Computed values

Compound  Case  Theory  Remark  net Bader charge on Al in the ground state [e]  Al Bader charge variation ΔQ with respect to the perfect lattice [e]
alpha-aluminium oxide  Mg–vacancy defect pair (Mg_{Al}–V_{O}), charge -1, atom: Al with 5 O at 1.88 to 2.08 Å, 1.7 Å from the defect  r2SCAN  the vacancy's electrons may be shared out unevenly  1.26  -1.25